Computed values

SrCaP2 [P-62m] | r2SCAN+rVV10 | mass density: 3.03 g cm⁻³ | energy above the lowest-energy combination of other phases: -4 meV per atom | cohesive energy per atom: 4.09 eV per atom
TiV$_5$C$_6$ [C2/m] | r2SCAN meta-GGA | mass density: 5.71 g cm⁻³ | energy above the lowest-energy combination of other phases: 60 meV per atom | cohesive energy per atom: 6.75 eV per atom | total density of states (TDOS) at E$_F$: 0.51 per eV per atom
ordered GaAl$_2$O$_5$ [Pnnm] | r2SCAN meta-GGA | mass density: 3.52 g cm⁻³ | energy above the lowest-energy combination of other phases: 111 meV per atom | cohesive energy per atom: 5.64 eV per atom
calcite-type GaBO$_3$ | r2SCAN meta-GGA | mass density: 4.98 g cm⁻³ | energy above the lowest-energy combination of other phases: -28 meV per atom | cohesive energy per atom: 5.85 eV per atom